Calculated properties

DFT (r2SCAN) gives Mg2Pt (Pnma) an electronic density of states N(EF) with SO coupling of 0.31 per eV per atom and a cohesive energy per atom with spin-orbit coupling (SOC) of 3.54 eV atom⁻¹.

r2SCAN+rVV10 predicts that Rb2TmYS4 (P2/m) has a CBM effective mass of 0.56 m₀.

DFT (r2SCAN) gives YSc4Al2 (R-3m) a real dielectric function ε1(633 nm) of 4.4 and an ε″(633 nm) of 21.

DFT (r2SCAN) predicts that Mg3Rh2In2 (R-3m) has a number of 4d electrons per rhodium atom in filled states of 8.7, an occupied Rh 4d band centre relative to EF of -2.23 eV, a number of 5s electrons per indium atom in filled states of 1.4, an occupied In 5s band centre relative to EF of -6.12 eV, a number of 5p electrons per indium atom in filled states of 2.7 and an occupied In 5p band centre relative to EF of -2.97 eV.

hybrid DFT (HSE06) predicts that C8H20Cl4CuN2O4 (P2_1/c) has a calculated minimum direct band gap of 3.32 eV.

DFT (r2SCAN) predicts that Co2AsTe (P-6m2) has a local magnetic moment on Co of 1.41 μ_B, a local magnetic moment on As of -0.12 μ_B and a local magnetic moment on Te of -0.05 μ_B.

r2SCAN shifted to the HSE06 gap+SOC predicts that Rb2YBiTe4 (P2/m) has a n(589 nm) nearly ⊥ ab of 3.18, a refractive index along the b axis at 589 nm of 3.92 and a n(589 nm) at 7° from the a axis of 4.15.

DFT (r2SCAN) gives Ca3ZnAl3 (C2/m) a C44 of 36.4 GPa, a C55 of 25.3 GPa, a C66 of 27.3 GPa, a C15 of -1.3 GPa, a C25 of 1.8 GPa and a C35 of 2.4 GPa.

DFT (r2SCAN) gives Fe2P3S (Pm) a shear modulus of 141 GPa, a Young's modulus E of 327 GPa, a Poisson's ratio ν of 0.16, a theoretical density of 5.03 g/cm3, a K of 153 GPa and a universal anisotropy index A^U of 0.85.

DFT (r2SCAN) gives CaHfV2O8 (I-4m2) an ab-plane effective electron mass of 1.1 m₀ and an electron effective mass along c of 0.90 m₀.

DFT (r2SCAN) gives BaMg6Au3 (P2_1/m) a number of 5p electrons per barium atom in filled states of 6.0, an occupied Ba 5p band centre relative to EF of -13.91 eV, a number of 5d electrons per gold atom in filled states of 9.8 and an occupied Au 5d band centre relative to EF of -5.02 eV.

hybrid DFT (HSE06) gives Pd2Pt3Sb2 (C2/m) a calculated electronic band gap of 0.00 eV.

DFT (r2SCAN) gives Gd3Ni2 (C2/m) a C44 of 24.8 GPa, a C55 of 12.4 GPa, a C66 of 21.2 GPa, a C15 of 12.6 GPa, a C25 of 5.8 GPa and a C35 of -3.9 GPa.

r2SCAN+rVV10 gives GeNTe (C2/m) a hole DOS effective mass of 0.56 m₀, an effective valence band density of states (300 K) of 1.1e+19 cm⁻³ and an energy separation between the two highest valence bands of 1.15 eV.

r2SCAN+rVV10 predicts that Ba2NpS4 (Pbam) has an average net Bader charge per Ba atom of 1.47 e, an average net Bader charge per Np atom of 2.07 e and an average net Bader charge per S atom of -1.25 e.

DFT (r2SCAN) gives Sc12Ni6Bi (Im-3) a theoretical density of 4.92 g/cm3.